First-principles data

formula & symmetry & case & functional & result & measured \\
\hline
KNiF5 & P2_12_12_1 & - & hybrid DFT (HSE06) & calculated least direct gap 3.40 eV & - \\
Mo2Re & P-3m1 & spin-orbit: if heavy & Eliashberg theory (on r²SCAN's linear response, with PBEsol's spin-orbit correction) & superconducting temperature by isotropic Eliashberg theory 13.7 K; superconducting temperature by anisotropic Eliashberg theory in r2SCAN, with any correction for spin-orbit coupling 14.1 K; electron-phonon coupling λ 1.07; logarithmic mean energy of the phonons that couple in r2SCAN, with any correction for spin-orbit coupling 17.5 meV; Sommerfeld coefficient γ in r2SCAN, with any correction for spin-orbit coupling 11.86 mJ/(mol K²); London penetration depth without defects in r2SCAN, with any correction for spin-orbit coupling 33 nm & Mo2Re (phase not stated): superconducting temperature 10.8 K \\